Within DFT (r2SCAN), ScIrPtZn (Pmmm) is found to have a unscreened plasma energy of free electrons of 4.13 eV, a least unscreened plasma energy over polarisations of 3.92 eV, a lowest plasmon of 13.63 eV, a plasmonic quality −ε1/ε2 at 633 nm of 0.04, a sunlight absorbed by an opaque piece of 41 % and a daylight through a 10 nm film of 18 %. Ta6CrRh (I4/mmm) was studied in DFT (r2SCAN), where its mean Bader charge (Ta) equals 0.28 e, its mean Bader charge (Cr) equals -0.15 e and its mean Bader charge (Rh) equals -1.55 e. CaZn2 (Imma, no. 74) was studied in DFT (r2SCAN), where its bulk modulus equals 50 GPa. Within r2SCAN+rVV10, Br2FLa (R3m, no. 160) is found to have an electron mass (in the ab plane) of 44 m_e and an electron mass (along c) of 40 m_e. Within r2SCAN+rVV10, MoSSe9Ta4 (R3m, no. 160) is found to have a mean Bader basin volume (Ta) of 13.6 Å³, a mean Bader basin volume (Mo) of 14.4 Å³, a mean Bader basin volume (Se) of 25.8 Å³ and a mean Bader basin volume (S) of 24.1 Å³. Within r2SCAN+rVV10, C8H8N2O2 (P-1) is found to have a distance to the next valence band of 0.00 eV. LaNp3Rb4Se8 (R-3m, no. 166) was studied in r2SCAN+rVV10, where its mean Bader charge (Rb) equals 0.79 e, its mean Bader charge (La) equals 1.84 e, its mean Bader charge (Np) equals 1.81 e and its mean Bader charge (Se) equals -1.30 e. Within DFT (r2SCAN), GeNi4P2Sr (P4/mmm, no. 123) is found to have a quadrupole coupling size (Ni) of 3.45 MHz, a highest NQR line (Ni) of 1.83 MHz, a field gradient Vzz (Ge) of 0.28 ×10²¹ V/m², a field gradient's asymmetry (Ge) of 0.00, a quadrupole coupling size (Ge) of 1.32 MHz and a highest NQR line (Ge) of 0.219 MHz. Within DFT (r2SCAN), La3Mg (I4/mmm, no. 139) is found to have a unscreened plasma energy of free electrons of 3.39 eV, a least unscreened plasma energy over polarisations of 3.14 eV, a lowest plasmon of 10.02 eV, a plasmonic quality −ε1/ε2 at 633 nm of 0.78, a sunlight absorbed by an opaque piece of 29 % and a daylight through a 10 nm film of 23 %. Within DFT (r2SCAN), In2TeO6 (indium tellurate) (Pnnm, no. 58) is found to have a distance to the next valence band of 0.00 eV. O14P4Rh2Sr (P-1, no. 2) was studied in r2SCAN shifted to the HSE06 gap, where its onset of direct absorption at 1 per μm equals 3.74 eV, its calculated onset above band gap equals 0.28 eV, its onset of direct absorption at 10 per μm equals 4.15 eV, its direct absorption at 589 nm equals 0.00 per μm and its efficiency of an ideal solar cell 0.5 μm thick by direct absorption equals 0.5 %. Ca2Ga8Y (Immm, no. 71) was studied in DFT (r2SCAN), where its field gradient Vzz (Ca) equals -0.40 ×10²¹ V/m², its field gradient's asymmetry (Ca) equals 0.64, its quadrupole coupling size (Ca) equals 0.390 MHz, its highest NQR line (Ca) equals 0.080 MHz, its field gradient Vzz (Y) equals 1.85 ×10²¹ V/m² and its field gradient's asymmetry (Y) equals 0.24. Au7Cu5Sn (Imm2, no. 44) was studied in DFT (r2SCAN), where its volume equals 16.1 Å³ per atom. Within DFT (r2SCAN), SrY2Ag (P4mm) is found to have a plasma frequency of 2.50 eV, a rms Fermi velocity of 4.14 ×10⁵ m/s, a resistivity times mean free path of 35.3 ×10⁻¹⁶ Ω m², a lowest plasma frequency of 1.12 eV, a highest plasma frequency of 2.96 eV and a resistivity times mean free path along best axis of 25.9 ×10⁻¹⁶ Ω m². Within DFT (r2SCAN), Fe3Sc2Si (P63/mmc, no. 194) is found to have a nearest neighbours (Fe–Fe) of 2.44 Å, a nearest neighbours (Fe–Si) of 2.49 Å and a nearest neighbours (Sc–Fe) of 2.87 Å. Within r2SCAN+rVV10, C10H30N4NiO6 (P-1) is found to have a shear modulus of 5.8 GPa, a Young's modulus of 15.3 GPa, a Poisson ratio of 0.33, a density of 1.52 g/cm³, a hydrostatic bulk modulus of 14.9 GPa and a universal anisotropy index of 2.6. CCuNa5O5 (Pmm2, no. 25) was studied in r2SCAN shifted to the HSE06 gap, where its refractive index at 589 nm (along a) equals 1.59, its refractive index at 589 nm (along b) equals 1.69 and its refractive index at 589 nm (along c) equals 1.67. Within DFT (r2SCAN), Ir2NbNi (P4/mmm, no. 123) is found to have a volume of 14.1 Å³ per atom. Within DFT (r2SCAN), CuLaNi (C2/m, no. 12) is found to have a mean Bader basin volume (La) of 22.5 Å³, a mean Bader basin volume (Ni) of 16.9 Å³ and a mean Bader basin volume (Cu) of 17.7 Å³. KO4Rb6 (P63mc, no. 186) was studied in r2SCAN+rVV10, where its states at the Fermi level equals 0.89 per eV per atom. GdRbSe2 (R-3m, no. 166) was studied in r2SCAN+rVV10 shifted to the HSE06 gap, where its onset of direct absorption at 1 per μm equals 3.10 eV, its calculated onset above band gap equals 0.36 eV, its onset of direct absorption at 10 per μm equals 3.44 eV, its direct absorption at 589 nm equals 0.00 per μm and its efficiency of an ideal solar cell 0.5 μm thick by direct absorption equals 3.9 %. LaRuSn (Pnma, no. 62) was studied in DFT (r2SCAN), where its interband ε2 (0.5 eV) equals 36, its interband ε2 (0.75 eV) equals 25, its interband ε2 (1 eV) equals 23, its interband ε2 (1.25 eV) equals 26, its interband ε2 (1.5 eV) equals 25 and its interband ε2 (2 eV) equals 18. Within r2SCAN+rVV10, Ag3Ba2LiSb4 (P-4m2, no. 115) is found to have a volume of 26.7 Å³ per atom. Within r2SCAN shifted to the HSE06 gap, CsCuDy2S4 (Cmcm, no. 63) is found to have a refractive index at long wavelengths of 2.37, an electronic permittivity of 5.63, a refractive index at 589 nm of 2.53, a birefringence at long wavelengths of 0.120, a birefringence at 589 nm of 0.146 and an onset of direct absorption at 1 per μm of 3.35 eV.